First-principles data

* rhombohedral Th-Sc-Pb-Bi compound Th<sub>3</sub>ScPb<sub>3</sub>Bi (R3m): DFT-r2SCAN formation energy per atom -0.54 eV per atom